DFT results

With r2SCAN, we obtain for HfTi2TaSi8 (Pm) (at 4 GPa) a longest Ta–neighbour distance in the first coordination sphere of 2.796 Å and a relative volume variation of -2.685 %.

Calculations on TaWO₄ (Cmmm, orthorhombic) ((001) in-plane biaxial strain of +1%) with PBE yield a longest Ta–neighbour distance in the first coordination sphere of 2.085 Å and an out-of-plane strain normal to (001) of -0.716 %.

Calculations on TaNb₃P₄ (Pm, monoclinic) (uniaxial [001] strain of +0.5%) with PBE yield a longest Ta–neighbour distance in the first coordination sphere of 2.650 Å and a ⟨ε_⊥⟩ of -0.182 %.

With PBE, we obtain for Ta₄Nb₄As₃P₅ (Pm, monoclinic) (uniaxial [100] strain of +0.8%) a longest Ta–neighbour distance in the first coordination sphere of 2.642 Å and a ⟨ε_⊥⟩ of -0.254 %.

Calculations on TiTaGe2 (Pmm2) (+2.4% biaxial strain in the (001) plane) with PBEsol yield a longest Ta–neighbour distance in the first coordination sphere of 3.030 Å and an out-of-plane strain normal to (001) of -2.559 %.

With PBEsol, we obtain for TaW (Cmmm, orthorhombic) a longest Ta–neighbour distance in the first coordination sphere of 2.788 Å.

Calculations on Li₂TaNbO₆ (C2, monoclinic) ((001) in-plane biaxial strain of +0.75%) with PBE yield a longest Ta–neighbour distance in the first coordination sphere of 2.073 Å and an out-of-plane strain normal to (001) of 0.427 %.

With PBEsol, we obtain for Ti₂TaVSi₄ (Pmmm, orthorhombic) (uniaxial [100] strain of +2.4%) a longest Ta–neighbour distance in the first coordination sphere of 2.860 Å and a ⟨ε_⊥⟩ of -0.805 %.

Calculations on Ta₂WMo₃ (Amm2, orthorhombic) with r2SCAN yield a longest Ta–neighbour distance in the first coordination sphere of 2.794 Å.

With PBE+D3(BJ), we obtain for TaNbMo₂S₈ (Imm2, orthorhombic) ((010) in-plane biaxial strain of -1%) a longest Ta–neighbour distance in the first coordination sphere of 2.443 Å and an out-of-plane strain normal to (010) of 0.266 %.

Calculations on TaPtAs₂Br₂ (Pm, monoclinic) (uniaxial [010] strain of +0.5%) with PBE+D3(BJ) yield a longest Ta–neighbour distance in the first coordination sphere of 2.866 Å.

Calculations on Ta₂O₅ (tantala) (Pmm2, orthorhombic) ((001) in-plane biaxial strain of -0.8%) with LDA yield a longest Ta–neighbour distance in the first coordination sphere of 2.259 Å and an out-of-plane strain normal to (001) of 0.507 %.

Calculations on TaWN2 (Pmm2) with PBE yield a longest Ta–neighbour distance in the first coordination sphere of 2.223 Å.

Calculations on Ti₂TaPd₃Si₃ (Amm2, orthorhombic) with r2SCAN yield a longest Ta–neighbour distance in the first coordination sphere of 3.343 Å.

With PBE, we obtain for TiTaGe₄ (F222, orthorhombic) a longest Ta–neighbour distance in the first coordination sphere of 2.914 Å.

Calculations on AlTaO₄ (aluminium tantalate) (C2/m, monoclinic) (uniaxial [010] strain of -1.5%) with PBE yield a longest Ta–neighbour distance in the first coordination sphere of 2.302 Å and a ⟨ε_⊥⟩ of 0.407 %.

With PBE+D3(BJ), we obtain for TaNbO₂S₂ (Cm, monoclinic) ((100) in-plane biaxial strain of +2.4%) a longest Ta–neighbour distance in the first coordination sphere of 2.146 Å and an out-of-plane strain normal to (100) of -1.195 %.

With PBE, we obtain for LaAlTa₂O₈ (C2, monoclinic) ((100) in-plane biaxial strain of -1%) a longest Ta–neighbour distance in the first coordination sphere of 2.069 Å and an out-of-plane strain normal to (100) of 0.419 %.

Calculations on YLuTa2O8 (C2) (+1% uniaxial strain along [010]) with r2SCAN yield a longest Ta–neighbour distance in the first coordination sphere of 1.948 Å and a ⟨ε_⊥⟩ of -0.206 %.

With PBEsol, we obtain for Ta₂S₅ (C2/m, monoclinic) (under 1 GPa pressure) a longest Ta–neighbour distance in the first coordination sphere of 2.732 Å and a relative volume variation of -2.463 %.

Calculations on TaW₇ (P2/m, monoclinic) (uniaxial [001] strain of -0.75%) with PBEsol yield a longest Ta–neighbour distance in the first coordination sphere of 2.762 Å and a ⟨ε_⊥⟩ of 0.216 %.

Calculations on TiTaC₂ (Pmmn, orthorhombic) with r2SCAN yield a longest Ta–neighbour distance in the first coordination sphere of 2.229 Å.